When the β-Al$_{1.5}$In$_{0.25}$Ga$_{0.25}$O$_{3}$/β-Ga$_{1.5}$Al$_{0.5}$O$_{3}$ heterojunction grown on β-Al$_{1.5}$In$_{0.25}$Ga$_{0.25}$O$_{3}$(001) is calculated with a dielectric-dependent hybrid + SOC, the CBO (second layer − the first layer) is -0.464 eV, the calculated E$_{g}$(first layer) is 6.341 eV and the calculated E$_{g}$(second layer) is 5.608 eV.
When the Ga$_{0.8125}$In$_{0.1875}$As/GaSb$_{0.1875}$As$_{0.8125}$ heterojunction grown on GaAs(001) is calculated with HSE06 + SOC, the CBO (second layer − the first layer) is 0.181 eV, the VBO (first layer − the second layer) is -0.227 eV, the calculated E$_{g}$(first layer) is 1.035 eV and the calculated E$_{g}$(second layer) is 0.989 eV.
When KTa0.25Nb0.75O3/PbTiO3 on KTa0.25Nb0.75O3(001) is calculated with a dielectric-dependent hybrid + SOC (remark: this method failed a lab check: barrier for electrons), the CBO (second layer − the first layer) is 0.395 eV.
We ran HSE06 + SOC on GaSb/AlAs0.5Sb0.5 on GaSb(001) and found that its CBO (second layer − the first layer) is 0.116 eV, its VBO (first layer − the second layer) is 0.614 eV, its calculated E$_{g}$(first layer) is 0.589 eV and its calculated E$_{g}$(second layer) is 1.320 eV.
When the LaLu$_{0.75}$Al$_{0.25}$O$_{3}$/Ba$_{0.5}$Ca$_{0.5}$Zr$_{0.25}$Sn$_{0.75}$O$_{3}$ heterojunction grown on Ba$_{0.5}$Ca$_{0.5}$Zr$_{0.25}$Sn$_{0.75}$O$_{3}$(001) is calculated with a dielectric-dependent hybrid + SOC (remark: this method failed a lab check: barrier for electrons), the CBO (second layer − the first layer) is -2.457 eV.
When the Ge$_{0.96875}$Si$_{0.03125}$/GaAs heterojunction grown on GaAs(110) is calculated with HSE06 + SOC (remark: this method failed a lab check: barrier for electrons), the CBO (second layer − the first layer) is 0.016 eV.
When the β-Ga$_{0.75}$Al$_{1.25}$O$_{3}$/β-AlGaO$_{3}$ heterojunction grown on β-Al$_{0.5}$Ga$_{1.5}$O$_{3}$(−201) is calculated with a dielectric-dependent hybrid + SOC, the CBO (second layer − the first layer) is -0.200 eV, the calculated E$_{g}$(first layer) is 6.515 eV and the calculated E$_{g}$(second layer) is 6.225 eV.
When AlSb/In0.875Ga0.125As0.625Sb0.375 on GaSb(001) is calculated with HSE06 + SOC (remark: a layer has next to no gap), the CBO (second layer − the first layer) is -1.231 eV, the VBO (first layer − the second layer) is -0.196 eV, the calculated E$_{g}$(first layer) is 1.456 eV and the calculated E$_{g}$(second layer) is 0.029 eV.
We ran a dielectric-dependent hybrid + SOC on the LaSc$_{0.25}$Al$_{0.75}$O$_{3}$/Pb$_{0.5}$Ba$_{0.5}$TiO$_{3}$ heterojunction grown on SrTiO$_{3}$(001) (remark: this method failed a lab check: barrier for electrons) and found that its CBO (second layer − the first layer) is -2.591 eV.
We ran HSE06 + SOC on the Al$_{0.75}$In$_{0.25}$P/AlP$_{0.8125}$As$_{0.1875}$ heterojunction grown on GaAs(110) and found that its CBO (second layer − the first layer) is -0.136 eV, its VBO (first layer − the second layer) is -0.020 eV, its calculated E$_{g}$(first layer) is 2.154 eV and its calculated E$_{g}$(second layer) is 1.998 eV.
When the AlSb$_{0.1875}$P$_{0.8125}$/GaAs heterojunction grown on GaAs(110) is calculated with HSE06 + SOC, the CBO (second layer − the first layer) is 0.149 eV, the VBO (first layer − the second layer) is -0.439 eV, the calculated E$_{g}$(first layer) is 1.595 eV and the calculated E$_{g}$(second layer) is 1.304 eV.
We ran HSE06 + SOC on Si0.75Ge0.25/Si0.125Ge0.875 on Si0.75Ge0.25(110) and found that its CBO (second layer − the first layer) is 0.180 eV, its VBO (first layer − the second layer) is -0.667 eV, its calculated E$_{g}$(first layer) is 1.035 eV and its calculated E$_{g}$(second layer) is 0.549 eV.
When the Ga$_{0.3125}$Al$_{0.6875}$Sb/Ga$_{0.125}$In$_{0.875}$As heterojunction grown on GaSb(001) is calculated with HSE06 + SOC, the CBO (second layer − the first layer) is -1.393 eV, the VBO (first layer − the second layer) is 0.276 eV, the calculated E$_{g}$(first layer) is 1.335 eV and the calculated E$_{g}$(second layer) is 0.218 eV.
We ran a dielectric-dependent hybrid + SOC on the BaTiO$_{3}$/LaGaO$_{3}$ heterojunction grown on SrTiO$_{3}$(001) (remark: this method failed a lab check: barrier for electrons) and found that its CBO (second layer − the first layer) is 2.249 eV.
We ran HSE06 + SOC on the Ge$_{0.5}$Si$_{0.5}$/Ge heterojunction grown on Ge(001) and found that its CBO (second layer − the first layer) is 0.338 eV, its VBO (first layer − the second layer) is -0.290 eV, its calculated E$_{g}$(first layer) is 0.668 eV and its calculated E$_{g}$(second layer) is 0.716 eV.
We ran a dielectric-dependent hybrid + SOC on the KTaO$_{3}$/BaGe$_{0.5}$Zr$_{0.5}$O$_{3}$ heterojunction grown on GdScO$_{3}$(001) (remark: this method failed a lab check: barrier for electrons) and found that its CBO (second layer − the first layer) is 2.321 eV.
We ran HSE06 + SOC on the Ga0.0625Al0.9375As/In0.3125Al0.625Ga0.0625As heterojunction grown on Ga0.0625Al0.9375As(001) and found that its CBO (second layer − the first layer) is 0.102 eV, its VBO (first layer − the second layer) is -0.301 eV, its calculated E$_{g}$(first layer) is 1.990 eV and its calculated E$_{g}$(second layer) is 1.791 eV.
We ran HSE06 + SOC on In0.25Ga0.75As0.375P0.625/In0.4375Al0.5625As0.25P0.75 on AlAs0.4375P0.5625(001) and found that its CBO (second layer − the first layer) is -0.130 eV, its VBO (first layer − the second layer) is 0.349 eV, its calculated E$_{g}$(first layer) is 1.732 eV and its calculated E$_{g}$(second layer) is 1.951 eV.
When the Ge/Ge$_{0.875}$Si$_{0.125}$ heterojunction grown on Ge(001) is calculated with HSE06 + SOC, the CBO (second layer − the first layer) is 0.016 eV, the VBO (first layer − the second layer) is 0.079 eV, the calculated E$_{g}$(first layer) is 0.716 eV and the calculated E$_{g}$(second layer) is 0.811 eV.
We ran a dielectric-dependent hybrid + SOC on the β-Ga$_{1.5}$In$_{0.5}$O$_{3}$/β-Al$_{0.75}$In$_{0.5}$Ga$_{0.75}$O$_{3}$ heterojunction grown on β-Al$_{0.75}$In$_{0.5}$Ga$_{0.75}$O$_{3}$(−201) and found that its CBO (second layer − the first layer) is 0.364 eV, its calculated E$_{g}$(first layer) is 4.542 eV and its calculated E$_{g}$(second layer) is 4.957 eV.
When Hg0.25Cd0.75S/CdS on InP(001) is calculated with HSE06 + SOC, the CBO (second layer − the first layer) is 0.326 eV, the VBO (first layer − the second layer) is 0.164 eV, the calculated E$_{g}$(first layer) is 1.602 eV and the calculated E$_{g}$(second layer) is 2.092 eV.
When InAs/In0.875Ga0.125P0.625Sb0.375 on InP(001) is calculated with HSE06 + SOC, the CBO (second layer − the first layer) is 0.497 eV and the calculated E$_{g}$(first layer) is 0.319 eV.
We ran HSE06 + SOC on the Sn$_{0.0625}$Si$_{0.9375}$/Ge$_{0.4375}$Si$_{0.5625}$ heterojunction grown on Si(001) and found that its CBO (second layer − the first layer) is 0.172 eV, its VBO (first layer − the second layer) is -0.201 eV, its calculated E$_{g}$(first layer) is 0.846 eV and its calculated E$_{g}$(second layer) is 0.816 eV.
We ran HSE06 + SOC on the In$_{0.625}$Al$_{0.375}$As$_{0.625}$P$_{0.375}$/In$_{0.625}$Al$_{0.375}$As$_{0.8125}$P$_{0.1875}$ heterojunction grown on InP(001) and found that its CBO (second layer − the first layer) is -0.085 eV, its VBO (first layer − the second layer) is -0.060 eV, its calculated E$_{g}$(first layer) is 1.472 eV and its calculated E$_{g}$(second layer) is 1.326 eV.
When the Al$_{0.4375}$In$_{0.5625}$As/In$_{0.875}$Ga$_{0.125}$As$_{0.625}$P$_{0.375}$ heterojunction grown on InP(110) is calculated with HSE06 + SOC, the CBO (second layer − the first layer) is -0.408 eV, the VBO (first layer − the second layer) is -0.137 eV, the calculated E$_{g}$(first layer) is 1.299 eV and the calculated E$_{g}$(second layer) is 0.754 eV.
We ran HSE06 + SOC on the Ga0.0625Al0.9375Sb/Ga0.8125In0.1875Sb heterojunction grown on Ga0.0625Al0.9375Sb(001) and found that its CBO (second layer − the first layer) is -0.639 eV, its VBO (first layer − the second layer) is -0.473 eV, its calculated E$_{g}$(first layer) is 1.503 eV and its calculated E$_{g}$(second layer) is 0.392 eV.
We ran HSE06 + SOC on Al0.6875Ga0.3125As0.375Sb0.625/In0.125Ga0.875As0.4375Sb0.5625 on InP(001) and found that its CBO (second layer − the first layer) is -0.556 eV, its VBO (first layer − the second layer) is -0.268 eV, its calculated E$_{g}$(first layer) is 1.392 eV and its calculated E$_{g}$(second layer) is 0.568 eV.
We ran a dielectric-dependent hybrid + SOC on the β-Ga1.5In0.5O3/β-AlGa0.5In0.5O3 heterojunction grown on β-Ga1.5In0.5O3(001) and found that its CBO (second layer − the first layer) is 0.373 eV, its calculated E$_{g}$(first layer) is 4.404 eV and its calculated E$_{g}$(second layer) is 4.989 eV.
We ran HSE06 + SOC on the MgS/Mg$_{0.8125}$Hg$_{0.1875}$S heterojunction grown on ZnSe(001) and found that its CBO (second layer − the first layer) is -0.844 eV, its VBO (first layer − the second layer) is -0.502 eV, its calculated E$_{g}$(first layer) is 4.539 eV and its calculated E$_{g}$(second layer) is 3.194 eV.
When Si0.71875Ge0.28125/Si0.5Ge0.5 on Si0.5Ge0.5(001) is calculated with HSE06 + SOC, the CBO (second layer − the first layer) is 0.213 eV, the VBO (first layer − the second layer) is -0.128 eV, the calculated E$_{g}$(first layer) is 0.883 eV and the calculated E$_{g}$(second layer) is 0.968 eV.
When the GaP$_{0.125}$As$_{0.875}$/Al$_{0.625}$Ga$_{0.375}$As$_{0.625}$P$_{0.375}$ heterojunction grown on AlAs$_{0.9375}$P$_{0.0625}$(001) is calculated with HSE06 + SOC, the CBO (second layer − the first layer) is 0.056 eV, the VBO (first layer − the second layer) is 0.449 eV, the calculated E$_{g}$(first layer) is 1.396 eV and the calculated E$_{g}$(second layer) is 1.901 eV.
When Zn0.5Cd0.5Te/CdSe on Zn0.5Cd0.5Te(001) is calculated with HSE06 + SOC, the CBO (second layer − the first layer) is -0.915 eV, the VBO (first layer − the second layer) is 0.608 eV, the calculated E$_{g}$(first layer) is 1.555 eV and the calculated E$_{g}$(second layer) is 1.248 eV.